DFT results

Task: estimate the HSE06 result for Ba$_{2}$SrNiO$_{4}$ (No. 15).
Answer: average bond length from Ba to its 7 closest atoms 2.775 angstrom and average bond length from Sr to its 7 closest atoms 2.699 angstrom

Task: estimate the HSE06 result for BaSrAu2Si4P6 (Pm).
Answer: average bond length from Ba to its 7 closest atoms 3.323 angstrom and average bond length from Sr to its 7 closest atoms 3.284 angstrom

Task: estimate the r2SCAN result for BaIn2O4 (P21/m).
Answer: average bond length from Ba to its 7 closest atoms 2.783 angstrom